When NiCuAl5 (No. 8) is calculated with SevenNet-l3i5 (machine-learned potential), the lowest optical phonon frequency at Γ (imaginary shown as negative) is 105.9 1/cm.

We ran PBEsol on ScZnAlO4 (No. 160) (ε_biax = +2% in the (0001) plane, all other strains zero) and found that its lowest optical phonon frequency at Γ (imaginary shown as negative) is 109.1 1/cm.

When InGaPSb (No. 17) (with the lattice vectors of InGaAsSb) is calculated with MACE-MPA-0 (machine-learned potential), the lowest optical phonon frequency at Γ (imaginary shown as negative) is 55.23 1/cm.

When PbSnTe2 (No. 123) is calculated with PET-MAD-S 1.6 (machine-learned potential), the lowest optical phonon frequency at Γ (imaginary shown as negative) is -46.23 1/cm.

When AuNi6Al (No. 123) is calculated with PET-OMat-S (machine-learned potential), the lowest optical phonon frequency at Γ (imaginary shown as negative) is 111.0 1/cm.

When RbCdF3 (No. 221) (with the lattice vectors of CsCdF3) is calculated with PBE, the lowest optical phonon frequency at Γ (imaginary shown as negative) is 46.27 1/cm and the ε_∞ (isotropic average) is 2.374.

When AlN (No. 216) (ε_biax = +2% in the (111) plane, all other strains zero) is calculated with MEAM (force field), the lowest optical phonon frequency at Γ (imaginary shown as negative) is 738.0 1/cm.

When anatase TiO2 (+2% isotropic strain within the (001) plane) is calculated with PET-MAD-S 1.6 (machine-learned potential), the lowest optical phonon frequency at Γ (imaginary shown as negative) is 57.86 1/cm.

We ran MACE-MPA-0 (machine-learned potential) on Be2Ge (No. 225) (+0.75% isotropic strain within the (110) plane) and found that its lowest optical phonon frequency at Γ (imaginary shown as negative) is 275.9 1/cm.

When Ga3NP2 (No. 156) is calculated with PBE, the lowest optical phonon frequency at Γ (imaginary shown as negative) is 71.47 1/cm.

When MoC2 (No. 180) is calculated with PBE, the lowest optical phonon frequency at Γ (imaginary shown as negative) is -460.8 1/cm.

When cubic perovskite LaAlO3 (-2% isotropic strain within the (111) plane) is calculated with PET-OMat-S (machine-learned potential), the lowest optical phonon frequency at Γ (imaginary shown as negative) is 136.9 1/cm.

We ran Stillinger-Weber (force field) on Cd3HgS2Se2 (No. 25) and found that its lowest optical phonon frequency at Γ (imaginary shown as negative) is 60.42 1/cm.

We ran BLYP on LiAg2Al (P4/mmm) (+1.5% biaxial strain in the (001) plane, other dimensions held) and found that its lowest optical phonon frequency at Γ (imaginary shown as negative) is 59.15 1/cm.

When CuGaO2 (No. 160) is calculated with MACE-MPA-0 (machine-learned potential), the lowest optical phonon frequency at Γ (imaginary shown as negative) is 84.36 1/cm.

When Zr2CN (No. 123) (+2.25% [100] uniaxial strain) is calculated with vdW-DF-cx, the lowest optical phonon frequency at Γ (imaginary shown as negative) is 208.9 1/cm.